Computed values

gas-phase reaction NbF5 + SiH4 → NbHF4 + SiH3F / PBE0-D3(BJ) (remark: not checked against measurements) / reaction enthalpy ΔH<sub>r</sub> at T = 298 K: 46.5 kJ mol⁻¹ / reaction entropy at 298 K and 1 bar: 23 J/(mol K)
gas-phase reaction Mg(dmap)2 + H2O → Mg(OH)(dmap) + Hdmap, dmap: 1-dimethylamino-2-propoxo / r²SCAN-D4//PBE0-D3(BJ) (remark: not checked against measurements) / reaction enthalpy ΔH<sub>r</sub> at T = 298 K: 70.5 kJ mol⁻¹
gas-phase oxidative addition of CH<sub>3</sub>OH to RhCl(CO) to form RhH(CH<sub>3</sub>O)Cl(CO) / PW6B95-D3(BJ)//ωB97X-D3(BJ) (remark: the same calculation in ωB97M-V missed its lab check on transition metals' reaction enthalpies) / enthalpy change of the reaction at 298 K: -14.6 kJ mol⁻¹
the gas-phase reaction Hf(OMe)4 + H2O → Hf(OH)(OMe)3 + MeOH / PBE0-D3(BJ) (remark: not checked against measurements) / reaction enthalpy ΔH<sub>r</sub> at T = 298 K: 9.2 kJ mol⁻¹ / reaction entropy at 298 K and 1 bar: 49 J/(mol K)
gas-phase reaction Mo(OEt)5 → MoH(OEt)4 + MeCHO / ωB97M-V//PBE0-D3(BJ) (remark: not checked against measurements) / reaction enthalpy ΔH<sub>r</sub> at T = 298 K: 167.4 kJ mol⁻¹ / Gibbs free energy of reaction at 298 K and 1 bar: 112 kJ mol⁻¹ / Gibbs free energy of reaction at 500 K and 1 bar: 73 kJ mol⁻¹ / Gibbs free energy of reaction at 700 K and 1 bar: 34 kJ mol⁻¹
the gas-phase reaction ZrCp2Cl2 + NH3 → ZrCpCl2(NH2) + CpH / ωB97M-V//PBE0-D3(BJ) (remark: not checked against measurements) / reaction enthalpy ΔH<sub>r</sub> at T = 298 K: 86.6 kJ mol⁻¹ / Gibbs free energy of reaction at 298 K and 1 bar: 74 kJ mol⁻¹ / Gibbs free energy of reaction at 500 K and 1 bar: 65 kJ mol⁻¹ / Gibbs free energy of reaction at 700 K and 1 bar: 56 kJ mol⁻¹
the gas-phase reaction MoO2Br2 + cyclo[NHSiH2NHSiH2] → MoO2(NHSiH2NHSiH2Br)Br, second reactant: a molecular model of a silazane ring of two Si; surface modeled: silicon nitride / PW6B95-D3(BJ)//ωB97X-D3(BJ) (remark: not checked against measurements; the new group bends back onto the metal, which a surface may not allow; a structure keeps a stray imaginary mode) / enthalpy change of the reaction at 298 K: -95.2 kJ mol⁻¹
gas-phase reaction WO2I → WO2 + I / ωB97M(2)//PBE0-D3(BJ) (remark: not checked against measurements) / reaction enthalpy Δ<sub>r</sub>H at T = 298 K: 334.2 kJ mol⁻¹
gas-phase reaction SiCl3N(CH3)2 → SiCl3N(CH2)(CH3) + H / r²SCAN-D4//PBE0-D3(BJ) (remark: not checked against measurements) / reaction enthalpy Δ<sub>r</sub>H at T = 298 K: 371.7 kJ mol⁻¹
gas-phase oxidative addition Ir(EtCp) + CH4 → IrH(EtCp)(CH3) / r²SCAN-D4//ωB97X-D3(BJ) (remark: the same calculation in ωB97M-V missed its lab check on transition metals' reaction enthalpies; strong spin-orbit coupling is left out) / enthalpy change of the reaction at 298 K: -218.7 kJ mol⁻¹
gas-phase reaction CH2F2 → CHF + HF / r²SCAN+rVV10//PBE0-D3(BJ) (remark: not checked against measurements) / reaction enthalpy Δ<sub>r</sub>H at T = 298 K: 342.7 kJ mol⁻¹
gas-phase reaction Cr(iPr-amd)3 + H2O → Cr(OH)(iPr-amd)2 + HiPr-amd, iPr-amd: N,N'-diisopropylacetamidinato / PBE0-D3(BJ) (remark: not checked against measurements) / reaction enthalpy ΔH<sub>r</sub> at T = 298 K: 56.3 kJ mol⁻¹ / reaction entropy at 298 K and 1 bar: 101 J/(mol K)
metathesis reaction MoO<sub>2</sub>F<sub>2</sub> + Al(CH<sub>3</sub>)<sub>2</sub>Cl → MoO<sub>2</sub>ClF + Al(CH<sub>3</sub>)<sub>2</sub>F in the gas phase / PBE0-D3(BJ)//ωB97X-D3(BJ) (remark: not checked against measurements) / enthalpy change of the reaction at 298 K: -22.3 kJ mol⁻¹
silyl-transfer reaction HfF<sub>4</sub> + SiH<sub>2</sub>Cl<sub>2</sub> → Hf(SiHCl<sub>2</sub>)F<sub>3</sub> + HF in the gas phase / PBE0-D3(BJ)//ωB97X-D3(BJ) (remark: not checked against measurements) / enthalpy change of the reaction at 298 K: 206.6 kJ mol⁻¹
the gas-phase reaction PH2(NEt2) → PH + HNEt2 / ωB97M-V//PBE0-D3(BJ) (remark: not checked against measurements) / reaction enthalpy ΔH<sub>r</sub> at T = 298 K: 211.7 kJ mol⁻¹ / Gibbs free energy of reaction at 298 K and 1 bar: 166 kJ mol⁻¹ / Gibbs free energy of reaction at 500 K and 1 bar: 135 kJ mol⁻¹ / Gibbs free energy of reaction at 700 K and 1 bar: 104 kJ mol⁻¹
gas-phase reaction Sc(vinyl)3 → ScH(vinyl)2 + C2H2 / PBE0-D3(BJ) (remark: not checked against measurements) / reaction enthalpy ΔH<sub>r</sub> at T = 298 K: 212.2 kJ mol⁻¹ / reaction entropy at 298 K and 1 bar: 136 J/(mol K)
the gas-phase reaction Ni(CH2CHCH2)Cp → Ni + cyclo[CH(CH2CHCH2)CHCHCHCH] / ωB97M-V//PBE0-D3(BJ) (remark: not checked against measurements; unsure, as CCSD(T) disagrees; a ground state's spin is unsure) / reaction enthalpy Δ<sub>r</sub>H at T = 298 K: 315.2 kJ mol⁻¹
gas-phase protolysis MoO2Cl2 + (CH3)2NNH2 → MoO2(CH3N(CH3)NH)Cl + HCl / PW6B95-D3(BJ)//ωB97X-D3(BJ) (remark: the same calculation in ωB97M-V missed its lab check on transition metals' reaction enthalpies) / enthalpy change of the reaction at 298 K: -0.5 kJ mol⁻¹
gas-phase ligand exchange Co(acac)2 + BH3 → CoH(acac) + BH2OC(CH3)(CHC(CH3)(O)), acac: acetylacetonate / r²SCAN-D4//ωB97X-D3(BJ) (remark: not checked against measurements) / enthalpy change of the reaction at 298 K: 11.4 kJ mol⁻¹
gas-phase reaction GeCl3(NHEt) → GeHCl3 + HN=CHMe / r²SCAN-D4//PBE0-D3(BJ) (remark: not checked against measurements) / reaction enthalpy ΔH<sub>r</sub> at T = 298 K: 113.1 kJ mol⁻¹
the gas-phase reaction In(tBu)Cl2 → InHCl2 + Me2C=CH2 / CCSD(T)//PBE0-D3(BJ) (remark: not checked against measurements) / reaction enthalpy ΔH<sub>r</sub> at T = 298 K: 92.5 kJ mol⁻¹
gas-phase insertion Al(CH3CH(CH3)O)(CH3)2 + SiH2 → Al(CH3CH(CH3)O)(SiH2CH3)(CH3) / r²SCAN-D4//ωB97X-D3(BJ) / enthalpy change of the reaction at 298 K: -241.4 kJ mol⁻¹
gas-phase insertion reaction of SiF<sub>2</sub> with TaF<sub>5</sub> giving Ta(SiF<sub>3</sub>)F<sub>4</sub> / CCSD(T)//ωB97X-D3(BJ) (remark: the same calculation in ωB97M-V missed its lab check on transition metals' reaction enthalpies) / enthalpy change of the reaction at 298 K: -95.4 kJ mol⁻¹
the gas-phase reaction SiMe3(iBu) → SiHMe3 + Me2C=CH2 / CCSD(T)//PBE0-D3(BJ) (remark: not checked against measurements) / reaction enthalpy ΔH<sub>r</sub> at T = 298 K: 104.1 kJ mol⁻¹
the gas-phase abstraction IrF6 + SiH3 → IrF5 + SiH3F / PBE0-D3(BJ)//ωB97X-D3(BJ) (remark: the same calculation in ωB97M-V missed its lab check on transition metals' reaction enthalpies; a ground state's spin is unsure; strong spin-orbit coupling is left out) / enthalpy change of the reaction at 298 K: -276.1 kJ mol⁻¹
gas-phase formation of AlClF<sub>2</sub> and HF from AlF<sub>3</sub> and HCl by protonolysis / PW6B95-D3(BJ)//ωB97X-D3(BJ) / enthalpy change of the reaction at 298 K: 23.4 kJ mol⁻¹
gas-phase reaction Y(OMe)3 → YH(OMe)2 + HCHO / PBE0-D3(BJ) (remark: not checked against measurements) / reaction enthalpy ΔH<sub>r</sub> at T = 298 K: 273.5 kJ mol⁻¹ / reaction entropy at 298 K and 1 bar: 149 J/(mol K)
gas-phase oxidative addition of HI to Rh(CH<sub>2</sub>CHCH<sub>2</sub>)(CO)<sub>2</sub> to form RhH(CH<sub>2</sub>CHCH<sub>2</sub>)I(CO)<sub>2</sub> / CCSD(T)//ωB97X-D3(BJ) (remark: the same calculation in ωB97M-V missed its lab check on transition metals' reaction enthalpies; the path may end in a higher isomer of the product) / enthalpy change of the reaction at 298 K: -66.2 kJ mol⁻¹
gas-phase reaction In(NEt2)3 + NH3 → In(NH2)(NEt2)2 + HNEt2 / PBE0-D3(BJ) (remark: not checked against measurements) / reaction enthalpy ΔH<sub>r</sub> at T = 298 K: -1.0 kJ mol⁻¹ / reaction entropy at 298 K and 1 bar: 47 J/(mol K)
gas-phase reaction Si(NEtMe)(OMe)3 → SiH(OMe)3 + MeN=CHMe / PBE0-D3(BJ) (remark: not checked against measurements) / reaction enthalpy ΔH<sub>r</sub> at T = 298 K: 154.0 kJ mol⁻¹ / reaction entropy at 298 K and 1 bar: 187 J/(mol K)
gas-phase reaction Mo(NMe2)6 + NH3 → Mo(NH2)(NMe2)5 + HNMe2 / ωB97M(2)//PBE0-D3(BJ) (remark: not checked against measurements) / reaction enthalpy ΔH<sub>r</sub> at T = 298 K: 27.4 kJ mol⁻¹
the gas-phase ligand exchange CuCl + BH3 → CuH + BH2Cl / r²SCAN-D4//ωB97X-D3(BJ) (remark: not checked against measurements) / enthalpy change of the reaction at 298 K: 8.2 kJ mol⁻¹